Within r2SCAN+rVV10, CH<sub>4</sub> adsorbed on bare Si(111), with adatoms and rest atoms (2×2) (coverage 0.65 per nm², intact) is found to have a shortest non-bonded adsorbate H to surface Si distance of 3.38 Å and a largest-magnitude change in C-H bond length on adsorption (signed) of 0.003 Å.